Computed values

We ran r²SCAN+rVV10 on initially bare Cu(110), after adsorbing 11.2 H per nm² (0.72 nm² cell) (remark: from a provisional projection) and found that its mean H-Cu ICOHP (added H bonded to 3 Cu) is -1.31 eV and its mean H-Cu bond order ICOBI (added H bonded to 3 Cu) is 0.17.